r2SCAN meta-GGA predicts that the (001) surface of AgCu in C2/m (4.3 Å film) has an average nearest-neighbor distance of 2.570 Å, a film thickness (nucleus to nucleus) of 2.728 Å and a minimum interatomic distance of 2.471 Å. MACE-MPA-0 (machine-learned potential) gives FePt₂Ni₂ in R-3m, no. 166 a min. optical phonon freq. at Γ (imag. as negative) of 44.73 1/cm. DFT (PBEsol) gives the (110) surface of zinc-blende AlP in F-43m (17.4 Å film) an average nearest-neighbor distance of 2.351 Å, a film thickness (nucleus to nucleus) of 15.84 Å and a minimum interatomic distance of 2.320 Å. DFT (PBE) predicts that Nb substituting for Ti in TiVO4 in Cmmm (1 in 4) has a length of lattice vector a of 6.568 Å, a b-axis lattice constant of 6.575 Å, a unit-cell edge length c of 2.938 Å, a mean distance between the dopant and its 6 nearest neighbours of 1.994 Å and a ΔV/V (per-atom volumes) of 1.839 %. DFT-LDA predicts that Co₃Ni₂Si₁₀ in R-3m, no. 166 has an average DOS within approximately ±0.4 eV of the Fermi level of 0.239 states/eV per atom. DFT (PBEsol) gives TiMoAg₂Al₄ in P4/mmm, no. 123 an average DOS within approximately ±0.4 eV of the Fermi level of 0.653 states/eV per atom, a spin polarization near the Fermi level of 12.69 % and a highest spin magnetic moment among all atomic sites of 0.798 μ_B. PET-MAD-S 1.6 (machine-learned potential) predicts that a neutral vacant tantalum site in Ti₂TaAl₅ in P4/mmm, no. 123 (32-atom cell, from the pure elements) has a defect formation enthalpy ΔHf of 1.25 eV. r2SCAN meta-GGA gives HfZrNbN₃ in P3m1, no. 156 (remark: doubtful: it includes the strain energy of another functional's geometry) a ΔEf of -1.66 eV/atom. DFT (PBEsol) predicts that a manganese dopant on an iridium site in IrSi in P2₁3, no. 198 (1 in 16) has a length of lattice vector a of 4.715 Å, a mean distance between the dopant and its 13 nearest neighbours of 2.671 Å and a ΔV/V (per-atom volumes) of -0.900 %. DFT (PBE) gives the (110) surface of NaLaS₂ in I4₁/amd, no. 141 (8.1 Å film) a VBM depth below vacuum of 4.48 eV. DFT (PBEsol) gives the (010) surface of TiPtSi₂ in P2₁/m, no. 11 (5.6 Å film) a surface energy γ of 1.94 J/m2. PET-OMat-S (machine-learned potential) predicts that a neutral tin antisite on the germanium site (site 4 of 4) in SnGe₄STe₄ in Cm, no. 8 (30-atom cell, from the pure elements) (remark: doubtful: it includes the strain energy of another functional's geometry) has a defect formation enthalpy ΔHf of -0.35 eV. SCAN predicts that SiGe₄C₃ in P-43m, no. 215 has a cell volume per atom of 14.3 Å³/atom. r2SCAN meta-GGA predicts that C substituting for N (site 1 of 3) in Sc3In2N5 in C2/m (1 in 15) has a substitution energy of 3.95 eV. PW91 gives a neutral indium antisite on the gallium site (next to 3 As and 1 Sb) in In₃Ga₃As₄Sb₂ in P1, no. 1 (24-atom cell, from the pure elements) (remark: doubtful: it includes the strain energy of another functional's geometry) a defect formation enthalpy ΔHf of 0.32 eV. Stillinger-Weber (force field) gives CdHgSSe in R3m a cell volume per atom of 26.4 Å³/atom.